Computed values

In-Ga-Zn oxide (amorphous, 3:2:1 metal atomic ratio), In atom (with a share of the trapped electrons; neighbours O at 2.15, 2.23, 2.24, 2.26 and 2.61 Å; nearest metal In at 3.12 Å; 4.34 Å from the defect) at interstitial H (charge -1; as a hydroxyl; nearest metals Ga at 2.5 Å, In at 2.6 Å, Zn at 2.6 Å, Zn at 3.0 Å and In at 3.1 Å)
functional: DFT-r2SCAN
remark: not checked against measurements; a learned potential made the glass; it may ionize in a larger cell; metals trap two of the electrons, and in HSE06 such forms are almost never as stable as charge +1; includes a lasting rearrangement of the glass; without the cell's charged background, about 0.2 eV higher per unit of positive charge; with the core hole its sign may differ
initial-state In 1s binding-energy shift (relative to its element's mean in the defect-free film): 0.41 eV
initial-state In 1s binding-energy shift (relative to the same atom without the defect): 0.10 eV

amorphous oxide of In and Zn in the atomic ratio 1:3, In atom (bonded to 5 O; 2.48 Å from the defect) at interstitial H (charge -1; as a hydroxyl; nearest metals In at 2.4 Å, In at 2.5 Å, Zn at 2.6 Å, Zn at 2.8 Å and In at 3.0 Å)
functional: DFT-r2SCAN
remark: not checked against measurements; a learned potential made the glass; it may ionize in a larger cell; metals trap two of the electrons, and in HSE06 such forms are almost never as stable as charge +1; without the cell's charged background, about 0.2 eV higher per unit of positive charge; with the core hole its sign may differ
initial-state In 1s binding-energy shift (relative to its element's mean in the defect-free film): 0.31 eV
initial-state In 1s binding-energy shift (relative to the same atom without the defect): -0.10 eV